tetragonal TaO2(100) on a cubic ZnS(111)A substrate, coincidence cell 2 / r2SCAN+rVV10 (remark: this method failed a lab check: work of separation) / work of separation: 1.52 J/m²
Fm-3m Mg2Si(110) on Fm-3m NaI(110) / r2SCAN+rVV10 / work of separation: 0.668 J/m² / shortest distance across: 2.96 Å / interface dipole: 1.31 eV
cubic Ir(100) on a rock-salt LiF(100) substrate / r2SCAN+rVV10 (remark: this method failed a lab check: work of separation) / work of separation: 0.597 J/m²
rhombohedral AlF3(01-12) on a ferroelectric orthorhombic HfO2(100) substrate / r2SCAN+rVV10 / work of separation: 1.72 J/m² / shortest distance across: 1.83 Å / interface dipole: 1.82 eV